DFT results

| Formula | Space group | Case | Functional | Result |
|---|---|---|---|---|
| CSe2 | R-3c | at 1 GPa | HSE06+D3 | calculated minimum direct band gap 3.002 eV |
| GeSiCSn | I212121 | - | HSE06 | calculated minimum direct band gap 1.405 eV; reciprocal of the direction-averaged inverse hole effective mass 0.263 m0 |
| RbCN | Pmmn | at the lattice parameters of KCN | HSE06 | calculated minimum direct band gap 6.969 eV |
| CdHgSn2S4 | I-42m | - | HSE06 | calculated minimum direct band gap 1.195 eV |